First-principles data

Within RPA+ on HSE06's orbitals, rubidium diffusion via vacancies in rock salt RbBr (q = -1) is found to have a migration barrier (one hop, over the shortest distance, 4.90 Å) of 0.67 eV. Within r²SCAN, a neutral vacant oxygen site (Va_O) in Y₂OS₂ (P2₁/c) (μ_O at the O-rich limit) is found to have a unrelaxed formation energy of 6.93 eV and a change of net moment of 0.0 μB. Within r2SCAN with HSE06 band edges, Sr vacancy in Sr3Sc2O6 (I4/mmm) (site 4e at 0 0 0.18) (remark: further charges may be stable) is found to have an emission width at 300 K (electron capture at charge -1) of 0.60 eV. The (101) surface of FeNiRh4Al2 (P4/mmm) (ending in half a plane of FeNi over 2 Rh) was studied in r²SCAN, where its work function equals 4.18 eV. A neutral vacant nitrogen site (Va_N) in Ti₈CN₇ (Fm-3m) (Wyckoff position 4b (0.5, 0.5, 0.5), in the N-rich limit) was studied in r²SCAN, where its unrelaxed formation energy equals 2.87 eV and its change of net moment equals 0.0 μB. Pt₄Ni₃ (11-20) (R3) (top layer Ni, then Pt and Pt) was studied in r²SCAN, where its work function equals 4.83 eV. A neutral O vacancy in HfTiO4 (P-1) (site 2i at 0.29 0.04 0.38, O-rich) was studied in r²SCAN, where its unrelaxed formation energy equals 5.92 eV and its change of net moment equals 0.0 μB. The (0001) surface of Sr5V3O12F (P63/m) (ending in half a plane of Sr over 3 O) was studied in r²SCAN, where its filled surface states above valence top equals 0.19 eV and its tensile surface stress averaged over directions equals 0.3 N/m. When La2NiO4 (Fmmm) is measured, the density is 7.02 g/cm³ (powder, 298 K, from literature cell parameters, X-ray density). Within r2SCAN+U, La2NiO4 (Cmce) is found to have an energy above hull of 10 meV/atom and a density of 6.96 g/cm³. Within r2SCAN+U, Ta₂NiBa₃O₉ (0001) (P-3m1) (top layer a half layer of Ni, then Ba) is found to have an outer atoms move out from slab middle (Ni) of -0.58 Å. Within r2SCAN+rVV10, the (40-1) surface of Ta2RhS6 (C2/m) (ending in S over S, Ta, S and Rh) is found to have a tensile surface stress averaged over directions of 0.5 N/m. A neutral P vacancy in Ga4AsP3 (P-43m) (P-rich) was studied in r²SCAN, where its unrelaxed formation energy equals 4.19 eV and its change of net moment equals 0.9 μB. Ce₂NI₃ (C2/m) was studied in r2SCAN+rVV10, where its energy of formation equals -1.72 eV/atom. The (40-1) surface of Nb2Te3 (C2/m) (ending in Te over Nb, Te and Nb and, on the other side, ending in Te over Nb, Te and Te) was studied in r2SCAN+rVV10, where its mean surface energy equals 0.59 J/m² and its mean tensile surface stress averaged over directions equals 0.9 N/m. Within r2SCAN with HSE06 band edges, N on Se's site in CuAl3As2Se2 (P-4m2) (remark: further charges may be stable) is found to have a unpaired electrons (charge 0) of 1 and a unpaired electrons (charge -1) of 0.00. The (0001) surface of KZnAs (P63/mmc) (ending in half a plane of K over ZnAs, from the bulk band edges) was studied in HSE (remark: The ionisation energy lies outside the usual range, so it may be wrong), where its ionization energy equals 1.24 eV. Within r²SCAN, the fluorine–boron complex (Fᵢ–B_Ga) in wurtzite GaN (P6₃mc) (remark: B_Ga–F_i(+1) can rearrange into a lower defect; B_Ga–F_i can rearrange into a lower defect; the host may rearrange around B_Ga–F_i(+1)) is found to have a transition level above valence band (+1/0) of 0.36 eV. Within r²SCAN, Zn₂Si₂As₃P (11-1) (C2) (top layer ZnAs, then SiAs, from the bulk band edges) is found to have an electron affinity of 3.83 eV. Within HSE, a random substitutional alloy of CuInₓSc₁₋ₓO₂ (x = 0.733) (R-3m) is found to have a calculated band gap with spin-orbit coupling of 2.18 eV and a calculated gap bowing of 0.71 eV. Within r2SCAN with HSE06 band edges, P on Se's site in HgGa4P4Se (R3m) is found to have a transition level above valence band (+1/-1) of 0.19 eV and a transition level below conduction band (+1/-1) of 1.45 eV. Aluminum substituting for silicon (Al_Si) in ZrK₂Si₃O₉ (P6₃/m) (in the growth limit that most favours this defect) was studied in r2SCAN with HSE06 band edges (remark: further charges may be stable), where its formation energy with Fermi level in mid gap equals 0.35 eV. MoCu₃La₄O₁₂ (100) (P2₁/m) (top layer O, then Cu, MoO₄ and 2 O, from the bulk band edges) was studied in r²SCAN, where its ionization energy equals 6.25 eV. A neutral Sc vacancy in Sc4MgO (C2/c) (site 8f at 0.11 0.07 0.94, Sc-rich) was studied in r²SCAN, where its defect formation energy equals 1.69 eV. Fe₂TlS₂ (150) (Cmcm) (top layer S, then TlFe₂) was studied in r²SCAN, where its moment within spheres of topmost atoms (Fe) equals 2.68 μB.